Simulation summary

Q: What does r2SCAN give for Ca2IrGa3 in P63/mmc?
A: The Ir-site V$_{zz}$ is -6.71 ×10²¹ V/m² and the η of the EFG at Ir is 0.00.

Q: What does r²SCAN + spin-orbit coupling give for MoFe$_{14}$Ge in Cmmm?
A: The MAE density is 0.31 MJ/m³, the magnetocrystalline anisotropy (MCA) is 0.027 meV per magnetic atom, the anisotropy field is 0.37 T, the magnetic hardness parameter κ is 0.30 and the theoretical maximum energy product is 519 kJ/m³.